Al0.25Ga0.75N grown pseudomorphically on GaN(0001), Al atom (bonded to 3 N at 1.88 to 1.90 Å; 1.9 Å from the defect's centre; 3.6 Å into the Al0.25Ga0.75N from the interface at the N face (000-1) of GaN) at an N vacancy (charge 0; spin moment 1 μB; 4.1 Å into the Al0.25Ga0.75N from the interface at the N face (000-1) of GaN) in a stack / PBEsol ΔSCF on HSE06 geometries (remark: atoms' shifts narrowly missed their lab check; one small model of the interface; the alloy is an ordered stand-in; the frozen core made Al's shifts 12% off in test molecules) / initial-state component of the Al 2p binding-energy shift, referenced to the average peak position inside the pristine Al0.25Ga0.75N 0.63 eV